Crystal	Space group	Case	Theory	Remark	Result
CdGaAsS	R3m	Li on Cd's site, in the growth that favours it most	r²SCAN with HSE06 band edges	further charges may be stable	formation energy E_f of the defect with charge 0 for a Fermi level at the top of the valence band 0.95 eV; formation energy E_f of the defect with charge -1 for a Fermi level at the top of the valence band 1.17 eV
monoclinic hafnium(IV) oxide	-	(C_O + Zr_Hf) complex	r2SCAN	-	metastable E(5+/4+) - E_VBM 0.60 eV; metastable E(3+/2+) - E_VBM 2.08 eV; metastable E(2+/+) - E_VBM 1.97 eV; metastable E(+/0) - E_VBM 2.38 eV; metastable E(0/-) - E_VBM 1.97 eV; metastable E(-/2-) - E_VBM 2.22 eV